Computed values

| Compound | Symmetry | Theory | Calculated Eg [eV] | expt. |
|---|---|---|---|---|
| rutile (titanium dioxide) | - | r2SCAN | 2.21 | band gap = 3.1 eV (rutile) |
| Y3O4I | #63 | r2SCAN | 4.86 | - |
| NiPdO4 | P2/c | HSE06 | 2.51 | - |
| calcite-type scandium borate | - | evGW0 | 8.18 | - |
| PbCdF4 | #141 | r2SCAN | 4.34 | - |
| TlBi2Cl7 | #2 | G0W0 with spin-orbit coupling | 4.30 | - |
| Ru2VSi | #123 | r2SCAN | 0.00 | - |
| Rb3MoO4(OH) | Cc | HSE06 | 4.77 | - |
| MgInAlO4 | #10 | r2SCAN+rVV10 | 3.36 | - |
| Na2HfI6 | R-3 | HSE06 | 3.09 | - |
| Na2Y(CO3)2(OH) | #15 | GW (G0W0@r2SCAN) | 8.47 | - |
| β-yttrium disilicate | #12 | GW (G0W0@r2SCAN) | 7.64 | - |